Formula	System	Method	Remark	Result
Al(acac)(CH3)2* dissociating to Al(acac)(CH3)* + CH3* at Mo(111)	acac: acetylacetonate	optB88-vdW//rev-vdW-DF2	the same calculation in rev-vdW-DF2 missed its lab check	activation barrier from the adsorbed reactant 0.63 eV
reaction Rh(cod)(Cp)* → Rh(cyclo[CCHCHCHCH])(cod)* + H* on Rh(211) precovered with 11.2 H per nm²	1.78 nm² cell, cod: 1,5-cyclooctadiene	RPBE//rev-vdW-DF2	an adsorbate's ring lies on the surface, and has nearly left its metal; the reactant is unbound in this method, so this means little	activation barrier from the adsorbed reactant 1.86 eV
splitting of surface-bound N2H4 into surface-bound NH2NH and H on the iridium (111) surface already carrying 1.9 cyclopentadienyl ligands per square nanometer	periodic surface cell of 1.61 square nanometres	r²SCAN+rVV10//rev-vdW-DF2	the same calculation in rev-vdW-DF2 missed its lab check on clean surfaces' barriers; the layer has a lower arrangement that the search missed	activation barrier from the adsorbed reactant 0.80 eV; reverse activation barrier from the separately adsorbed products 1.15 eV
reaction HCHO* → HCO* + H* on Ru(0001) precovered with 1.3 DMPD per nm²	1.59 nm² cell, dmpd: 2,4-dimethylpentadienyl	RPBE//rev-vdW-DF2	-	activation barrier from the adsorbed reactant 0.26 eV